Simulation summary

CsRbHgGeSe₄ (I222) by HSE12 => energy of mixing ΔE_mix (reference states: Rb₂HgGeSe₄ and Cs₂HgGeSe₄, both in space group I-42m) 1.775 meV/atom
Ba2SrMnReO8 (R3m) by PBEsol => DOS near EF (about ±0.4 eV) 0.433 states/eV per atom, spin polarisation in the vicinity of the Fermi level 77.53 %, highest Gamma-point phonon wavenumber of the calculated cell 871.9 cm-1, largest atomic spin magnetic moment 1.933 Bohr magnetons
CuPtF₆ (R-3), +2% uniaxial strain along [0001], other dimensions held by PBEsol (remark: without LO-TO splitting) => highest Γ-point phonon frequency 552 cm-1
germanium disulphide (P4₁2₁2) by r2SCAN => wavenumber of the lowest-lying optical phonon at the Brillouin zone centre (negative if imaginary) 47.75 cm-1, mean electronic dielectric constant ε∞ 5.629, zero-frequency electronic refractive index (directional average) 2.373, signed birefringence (nε − nω) -0.050; vs measured: GeS2 (amorphous): refractive index = 2.1635 (at 532 nm)
ordered In₀.₈Ga₀.₂P (I-4), -4.5% uniaxial strain along [100], other dimensions held by r2SCAN => ΔE vs. the undeformed cell 18.46 meV/atom, σ (uniaxial, tension positive) -5.469 GPa
Li3RhO4 (Cmmm), -1% biaxial strain in the (010) plane by LDA => largest atomic spin magnetic moment 0.878 Bohr magnetons
RbSrTlCl₆ (P312) by MACE-MPA-0 (machine-learned potential) => E_form -1.72 eV atom⁻¹
BSiPN4 (R3) by HSE06 => average electron effective mass 1.48 m₀
In₃Al₃PSb₅ (P3m1) by MACE-MPA-0 (machine-learned potential) => bulk modulus K 48 GPa
Ca2La2Zn (Cmcm) by r2SCAN+SOC => DOS near EF (about ±0.4 eV) 1.072 states/eV per atom, energy of mixing ΔE_mix (reference states: Ca₄Zn and La₄Zn, both in space group I4/mmm) 44.16 meV/atom
rock-salt PbSe (Fm-3m), -1.2% biaxial strain in the (110) plane by r2SCAN => ΔE vs. the undeformed cell 2.666 meV/atom, average in-plane stress (tensile positive) -1.229 GPa
ScBC (P6₃/mmc) by LDA => V/N 8.5 Å^3/atom